Compound & Symmetry & Case & Theory & Remark & Result \\
\hline
ordered Sc₀.₅Al₀.₅N & P2/m & neutral Sc monovacancy (site 1 of 2), 24-atom cell, from the pure elements & LDA & doubtful: it includes the strain energy of another functional's geometry & formation energy 9.51 eV \\
Ga2InP2As & Pmm2 & - & r²SCAN & - & lattice constant a 3.996 Å; lattice constant b 4.004 Å; lattice constant c 17.12 Å; density 4.744 g/cm³; mean distance to the nearest neighbour 2.424 Å; mean distance from Ga to its 4 nearest neighbours 2.414 Å \\
MnRhCoSi & F-43m & - & GGA-PBEsol & without LO-TO splitting & highest zone-center phonon 287 cm⁻¹ \\
CaPdCuGa & R3m & neutral Ca-on-Pd antisite, 32-atom cell, from the pure elements & HSE06 & doubtful: it includes the strain energy of another functional's geometry & formation energy 2.07 eV \\
In2NAs & Pmc21 & (110) surface, 10.1 Å film & BEEF-vdW & - & electron affinity 4.72 eV \\
CuBSe2 & C2/m & As substituting for Se (4-fold site), 1 in 16 & OFR2 & - & density of states within about 0.4 eV of the Fermi level 0.229 states/eV per atom \\
Ni₄ZnAl & C2/m & - & GGA-PBEsol & - & bulk modulus 189 GPa \\
Y4Rh3Bi8 & P-4m2 & neutral Rh-on-Bi antisite (site 3 of 4), 30-atom cell, from the pure elements & r²SCAN & doubtful & formation energy 2.16 eV \\